DFT results

Ti4Co7Ge6 (space group #229), Hf(Ti) center, 1 in 8 | DFT (PBEsol) | substitution energy E_sub -0.23 eV
Nb8Ir (space group I4/mmm) | PET-OMAD-S (machine-learned potential) | V/N 17.1 A^3/atom
BaMgZnGa2 (space group #119) | hybrid DFT (HSE06) | DOS within ~0.4 eV of EF 0.377 states/eV per atom
Y4C5 (space group #55), B(C) center (site 1 of 3), 1 in 20 | DFT (PBEsol) (remark: doubtful: the cells may differ in a second way, such as a distortion that only some of them made, so their differences needn't come from the stated change) | DOS within ~0.4 eV of EF 0.362 states/eV per atom